Calculated properties

ditantalum silicide (Ta2Si) [No. 140], gallium substituting for tantalum, sublattice concentration 1/16 by HISS → electronic density of states near the Fermi level (within about 0.4 eV) 0.377 states/eV per atom
Co2GaSn3 [No. 42] by AM05 → electronic density of states near the Fermi level (within about 0.4 eV) 0.703 states/eV per atom